Calculated properties

* the gas-phase dissociative electron attachment e⁻ + OsCl → Os⁻ + Cl: ωB97M-V//ωB97X-D3(BJ) (remark: not checked against measurements; includes a large, rough spin-orbit shift) thermochemical threshold energy at 0 K 2.78 eV
* gaseous GeH2(OH)2, name: dihydroxygermane: CCSD(T)//ωB97X-D3(BJ) (remark: not checked against measurements; the ion is at best metastable) adiabatic electron affinity -0.67 eV, anion vertical detachment energy 0.99 eV
* Ga2Se3 monolayer (α-In2Se3 prototype), at -2% biaxial strain, in a form with sixfold metals and the middle anion centred (AbCaB), on the polar form's lattice: r2SCAN (remark: not checked against measurements) energy relative to the polar form 427.48 meV per 5-atom cell
* amorphous Si36F8O68 representing fluorosilicate glass (SiOF) with 7 at.% F, one Kr atom, lowest-energy site in one cell, centered 3.35 Å from the nearest atom of the pristine glass, shortest contact Kr–F 3.39 Å: r²SCAN on r²SCAN+rVV10 geometries (remark: not checked against measurements; the glass is a bond-switching model) solution energy (from the free gas, negative if bound) -0.09 eV
* alpha-quartz GeO2 (P3121), P on O's site: r²SCAN with HSE06 band edges (remark: this method missed its lab check on levels) zero phonon line (hole capture at charge -1) 4.22 eV, relaxation energy (hole capture at charge -1) 1.13 eV, mean phonon energy (hole capture at charge -1) 49 meV, lower bound on the Huang Rhys factor (hole capture at charge -1) 23.4, classical barrier to nonradiative capture (hole capture at charge -1) 2.10 eV, emission width at 300 K (hole capture at charge -1) 0.64 eV
* wurtzite ZnO with Ca on 25% of the cation sites, (0001) film at +1% biaxial strain, one quasi-random Zn36Ca12O48 cell: r2SCAN (remark: not checked against measurements) static permittivity perpendicular to c (at fixed strain) 8.62, static permittivity along c (at fixed strain) 10.91
* RuCp2 adsorbed on bare Si(100), with buckled dimers (p(2×2)), associative (non-dissociative) adsorption at 0.85 nm⁻²: r²SCAN+rVV10 (remark: partly dissociated, with a bond stretched by over 18%) net Bader charge on the adsorbate -0.70 e, vacuum level shift on adsorption -1.26 eV
* 2H-tungsten diselenide (P6_3/mmc), gold dopant on a tungsten site (Au_W): HSE06 zero phonon line (hole capture at charge -1) 0.88 eV, relaxation energy (hole capture at charge -1) 0.07 eV, emission peak if radiative (hole capture at charge -1) 0.81 eV, emission width at 300 K (hole capture at charge -1) 0.14 eV